Compound & Symmetry & Case & Method & Remark & Surface energy [J m⁻²] \\
\hline
Pd2ZnIn & Fm-3m & (110) surface, 6.7 Å film & MACE-MPA-0 (machine-learned potential) & - & 0.9 \\
LiBeAs & P63mc & (11-20) surface, 5.8 Å film & rev-vdW-DF2 & doubtful: it includes the strain energy of another functional's geometry & 1.0 \\
Pb2HgS3 & C2/m & (010) surface, 14.8 Å film & LAK & doubtful: it includes the strain energy of another functional's geometry & 0.2 \\
Ti3Pd3Ge2Si & P-62m & (10-10) surface, 5.7 Å film & SevenNet-l3i5 (machine-learned potential) & - & 1.6 \\